compound & system & functional & Wiberg bond order from Sn to the ligand's carboxyl O & lowest Wiberg bond order from Sn to water & highest Wiberg bond order from Sn to water \\
\hline
[Sn(C$_2$H$_3$O$_2$)$_2$(H$_2$O)$_2$] in aqueous solution & distorted seesaw, singlet, ligand bound by 2 carboxyl O; ligand, in any protonation state: acetate & ωB97M-V/SMD//B3LYP-D4 with no outer waters & 0.44 & 0.20 & 0.28 \\